Compound  Case  Functional  Remark  Indium-115 isotropic HFC constant [MHz]  ¹¹⁵In dipolar hyperfine coupling T (A∥ = A$_{iso}$ + 2T) [MHz]
bixbyite In$_2$O$_3$  (Ga$_{In}$ + N$_{O}$) complex, charge 0, spin 1/2, on the In site with 6 O at a mean 2.19 Å, about C1 symmetry, nucleus: In with 5 O at 2.15 to 2.23 Å and 1 N at 2.18 Å, 2.18 Å from the atom with the most spin  HSE06  the isotropic part lacks core polarization  -186  -2.22